Computed values

With LDA, we obtain for a 2D slab of As2Te3 (arsenic telluride) an EA of 4.21 eV.
Calculations on a 2D slab of ZrNCl (zirconium nitride chloride) (uniaxial ΔL/L0 = -1.5% along the in-plane direction orthogonal to a shortest lattice vector) with r²SCAN yield an EA of 4.72 eV.
With optB88-vdW, we obtain for a 2D slab of GaCuBr4 (biaxial in-plane strain ε = +4%) an EA of 5.34 eV.
Calculations on a 2D slab of GaInSe2 with HSE03 (remark: doubtful) yield an EA of 4.19 eV.